Simulation summary

LaIr2Sn2 [#11] was studied in r2SCAN meta-GGA, where its perceptual lightness L* equals 75, its CIE 1976 a* coordinate equals 4, its yellowness (b*) equals 4 and its CIELAB chroma C* equals 5.
CsIOF4 [#62] was studied in r2SCAN meta-GGA, where its E above hull equals 0.0 meV per atom, its cohesive energy equals 3.09 eV/atom, its mass density equals 4.06 g/cc and its SOC-corrected formation energy equals -1.892 eV/atom.